First-principles data

We ran r2SCAN meta-GGA on La2Pd2Zn [P4/mbm] and found that its plasma frequency is 3.57 eV, its rms Fermi velocity is 4.46 ×10⁵ m/s, its resistivity times mean free path is 18.3 ×10⁻¹⁶ Ω m², its lowest plasma frequency is 3.41 eV, its highest plasma frequency is 3.86 eV and its resistivity times mean free path along best axis is 14.3 ×10⁻¹⁶ Ω m².
We ran HSE06 hybrid DFT on Rb3PaU2S6 [No. 12] and found that its calculated band gap is 0.00 eV.
We ran r²SCAN+rVV10 on C12H16N2O6S2 [No. 14] and found that its electron effective mass is 2.70 electron masses.
When Rb2Mg2SeS2 [C2/m] is calculated with r²SCAN+rVV10 shifted to the HSE06 gap, the calculated onset above band gap is 1.17 eV, the onset of direct absorption at 10 per μm is 4.47 eV, the direct absorption at 589 nm is 0.00 per μm and the efficiency of an ideal solar cell 0.5 μm thick by direct absorption is 2.7 %.
We ran r2SCAN meta-GGA on Pb3Ho2Sn3S12 [No. 26] and found that its bulk modulus is 56 GPa.
When Ti2CrNi [Fm-3m] is calculated with r2SCAN meta-GGA, the magnetisation is 0.033 T and the spin polarisation at Fermi level is 23 %.
We ran r²SCAN+rVV10 shifted to the HSE06 gap on CsBiSnTe3 [P21/m] and found that its refractive index at long wavelengths is 3.37, its electronic permittivity is 11.3, its refractive index at 589 nm is 3.74, its birefringence at long wavelengths is 0.767, its birefringence at 589 nm is 0.688 and its onset of direct absorption at 1 per μm is 1.30 eV.
We ran r2SCAN meta-GGA on MnSn2Se3 [Pnma] and found that its mean spins with what they induce (Mn) is 4.9 μB.
We ran r²SCAN+U on ZrV2F8 [No. 12] and found that its formation energy is -3.42 eV per atom.
We ran r²SCAN+rVV10 on BaNiNpSe3 [No. 63] and found that its states at the Fermi level is 0.40 per eV per atom.
We ran r2SCAN meta-GGA on Fe5IrSi2 [P-4m2] and found that its volume is 11.7 Å³ per atom.
When Ag3TeS3Cl [No. 160] is calculated with r²SCAN+rVV10, the distance to the next valence band is 0.43 eV.
When Zr4PdAg [No. 65] is calculated with r2SCAN meta-GGA, the plasma frequency is 3.68 eV, the rms Fermi velocity is 5.23 ×10⁵ m/s, the resistivity times mean free path is 20.8 ×10⁻¹⁶ Ω m², the lowest plasma frequency is 3.36 eV, the highest plasma frequency is 3.86 eV and the resistivity times mean free path along best axis is 19.2 ×10⁻¹⁶ Ω m².
When BiHfSbO6 [No. 163] is calculated with r2SCAN meta-GGA, the elastic constant (C11) is 280 GPa, the elastic constant (C12) is 133 GPa, the elastic constant (C13) is 98.8 GPa, the elastic constant (C33) is 154 GPa, the elastic constant (C44) is 71.3 GPa and the elastic constant (C15) is 18.1 GPa.
When Mn2FeInC [No. 123] is calculated with r2SCAN meta-GGA, the nearest neighbours (Fe–C) is 1.94 Å, the nearest neighbours (Mn–C) is 2.05 Å and the nearest neighbours (Mn–In) is 2.82 Å.
When Tl3Nd2ErSe6 [No. 12] is calculated with r²SCAN+rVV10, the electron effective mass is 0.83 electron masses.
When Ca4ScSe5 [No. 139] is calculated with r²SCAN+rVV10, the mean Bader basin volume (Ca) is 13.4 Å³, the mean Bader basin volume (Sc) is 12.8 Å³ and the mean Bader basin volume (Se) is 35.6 Å³.
We ran r2SCAN meta-GGA on Sc3Pd2Pt [No. 164] and found that its interband ε2 (0.5 eV) is 46, its interband ε2 (0.75 eV) is 19, its interband ε2 (1 eV) is 11, its interband ε2 (1.25 eV) is 10, its interband ε2 (1.5 eV) is 8.2 and its interband ε2 (2 eV) is 5.4.
When ε-NbN [P63/mmc] is calculated with r2SCAN meta-GGA, the resistivity times mean free path along worst axis is 8.13 ×10⁻¹⁶ Ω m².
We ran r2SCAN meta-GGA on Fe14GaGe [No. 65] and found that its magnetic moment is 2.27 μB per atom.
We ran r2SCAN meta-GGA on Li2Mg3TiO6 [No. 12] and found that its volume is 8.9 Å³ per atom.
When LaIrAl4Si2 [P4/mmm] is calculated with r2SCAN meta-GGA, the reflectance (450 nm) is 49 %, the reflectance (550 nm) is 53 %, the reflectance (633 nm) is 54 % and the reflectance (650 nm) is 54 %.
When alpha-LiGaO2 [R-3m] is calculated with r2SCAN meta-GGA, the distance to the next valence band is 0.11 eV.
We ran r2SCAN meta-GGA on La4CoPd3 [No. 25] and found that its plasma frequency is 2.92 eV, its rms Fermi velocity is 3.46 ×10⁵ m/s, its resistivity times mean free path is 21.5 ×10⁻¹⁶ Ω m², its lowest plasma frequency is 2.73 eV, its highest plasma frequency is 3.09 eV and its resistivity times mean free path along best axis is 20.4 ×10⁻¹⁶ Ω m².